Computed values

## InGaZnO<sub>4</sub> in the amorphous phase, O atom (bonded to 2 In and 2 Ga; to 1 In and 2 Ga without the defect; 3.85 Å from the defect) at an O vacancy (charge 0; the missing O was bonded to 2 Ga and 1 Zn; nearest metals Ga at 1.1 Å, Zn at 2.1 Å, Ga at 2.8 Å, Ga at 3.0 Å and Ga at 3.2 Å)
r²SCAN results
remark: not checked against measurements; a learned potential made the glass; with the core hole its sign may differ
O 1s BE shift (initial state only) vs. mean O BE of the defect-free film: 0.38 eV
ΔE<sub>B</sub>(O 1s, initial state) with respect to the same site in the defect-free cell: 0.32 eV